ωB97X-D3(BJ) gives the TS structure for the gas-phase reaction between WF$_6$ and Si(NH$_2$)(OSiH$_3$)$_3$ forming W(NHSi(OSiH$_3$)$_3$)F$_5$ with loss of HF (singlet path; second reactant: a molecular model of an amino group on oxide; surface modeled: silicon oxynitride) a forming H–F bond length of 1.01 Å and a Mayer bond order of the forming H-F bond of 0.73. ωB97X-D3(BJ) gives the gas-phase protolysis IrF6 + N2H4 → Ir(NH2NH)F5 + HF a newly formed H–F bond distance in product 2 of 0.93 Å and a BO_Mayer(H–F) of the new bond in product 2 of 0.97. ωB97X-D3(BJ) predicts that the product complex of the gas-phase reaction MoF6 + Si(OH)(NH2)3 → Mo(OSi(NH2)3)F5 + HF (singlet; second reactant: a molecular model of a silanol on nitride; surface modeled: silicon nitride) has a H-F bond distance (bond that forms during the reaction) of 0.97 Å and a Mayer bond order for the hydrogen–fluorine bond established in the course of the reaction of 0.86. ωB97X-D3(BJ) predicts that the saddle point for the gas-phase MoF$_5$ + HI → MoF$_4$I + HF protonolysis reaction (doublet-state reaction) has a forming H–F bond length of 1.34 Å and a Mayer bond order of the forming H-F bond of 0.26. ωB97X-D3(BJ) predicts that the transition state for HF + Si(OH)(OSiH$_3$)$_3$ → H$_2$O + SiF(OSiH$_3$)$_3$ in the gas phase (singlet path; second reactant: a molecular model of a lone silanol; surface modeled: silica) has a r(H–F) for the bond being broken of 1.34 Å, a Mayer bond order of the breaking H–F bond of 0.27, a r(Si–O) for the bond being broken of 1.80 Å, a Mayer bond order of the breaking Si–O bond of 0.83, a forming H–O bond length of 1.07 Å and a Mayer bond order of the forming H-O bond of 0.66. ωB97X-D3(BJ) predicts that the product-complex minimum on the gas-phase potential energy surface for the protolysis ZrF$_4$ + HI → ZrF$_3$I + HF (multiplicity: singlet) has a H-F bond distance (bond that forms during the reaction) of 0.95 Å and a Mayer bond order for the hydrogen–fluorine bond established in the course of the reaction of 0.88. ωB97X-D3(BJ) gives the prereaction complex for gas-phase formation of W(NH$_2$NH)F$_5$ and HF from WF$_6$ and N$_2$H$_4$ by protonolysis (multiplicity: singlet) a H-F bond distance (bond that forms during the reaction) of 2.22 Å and a Mayer bond order for the hydrogen–fluorine bond established in the course of the reaction of 0.00. ωB97X-D3(BJ) predicts that the transition state of the gas-phase protolysis RuF5 + N2H4 → Ru(NH2NH)F4 + HF (doublet path) has a forming H–F bond length of 1.34 Å and a Mayer bond order of the forming H-F bond of 0.31. ωB97X-D3(BJ) gives RhF$_6$ + N$_2$H$_4$ → Rh(NH$_2$NH)F$_5$ + HF (gas-phase protonolysis) a newly formed H–F bond distance in product 2 of 0.93 Å and a BO_Mayer(H–F) of the new bond in product 2 of 0.97. ωB97X-D3(BJ) gives the transition state for HF + Si(OCH$_3$)(OSiH$_3$)$_3$ → Si(OH)(OSiH$_3$)$_3$ + CH$_3$F in the gas phase (singlet path; second reactant: a molecular model of a methoxy group; surface modeled: silica) a r(H–F) for the bond being broken of 1.27 Å, a Mayer bond order of the breaking H–F bond of 0.32, a r(C–O) for the bond being broken of 2.12 Å, a Mayer bond order of the breaking C–O bond of 0.34, a forming H–O bond length of 1.08 Å and a Mayer bond order of the forming H-O bond of 0.65. ωB97X-D3(BJ) predicts that the prereaction complex for gas-phase formation of Al(CH$_3$O)F$_2$ and HF from AlF$_3$ and CH$_3$OH by protonolysis (multiplicity: singlet) has a H-F bond distance (bond that forms during the reaction) of 2.76 Å and a Mayer bond order for the hydrogen–fluorine bond established in the course of the reaction of 0.00. ωB97X-D3(BJ) predicts that the saddle point for the gas-phase NbF$_5$ + H$_2$O$_2$ → Nb(OOH)F$_4$ + HF protonolysis reaction (singlet-state reaction) has a forming H–F bond length of 1.09 Å and a Mayer bond order of the forming H-F bond of 0.58. ωB97X-D3(BJ) gives the saddle point for the gas-phase SiF$_4$ + HCOOH → SiF$_3$OCHO + HF protonolysis reaction (singlet-state reaction) a forming H–F bond length of 1.07 Å and a Mayer bond order of the forming H-F bond of 0.61. ωB97X-D3(BJ) predicts that the encounter complex in the gas-phase silyl-transfer reaction between AlF$_3$ and SiH$_4$ yielding Al(SiH$_3$)F$_2$ and HF (multiplicity: singlet) has a H-F bond distance (bond that forms during the reaction) of 2.59 Å and a Mayer bond order for the hydrogen–fluorine bond established in the course of the reaction of 0.00. ωB97X-D3(BJ) gives the saddle point for the gas-phase MoO$_2$F$_2$ + HCl → MoO$_2$ClF + HF protonolysis reaction (singlet-state reaction) a forming H–F bond length of 1.26 Å and a Mayer bond order of the forming H-F bond of 0.31. ωB97X-D3(BJ) gives the product complex of the gas-phase reaction WF6 + Si(OH)2(OSiH3)2 → W(OSi(OH)(OSiH3)2)F5 + HF (singlet; second reactant: a molecular model of a geminal silanol; surface modeled: silica) a H-F bond distance (bond that forms during the reaction) of 0.94 Å and a Mayer bond order for the hydrogen–fluorine bond established in the course of the reaction of 0.92.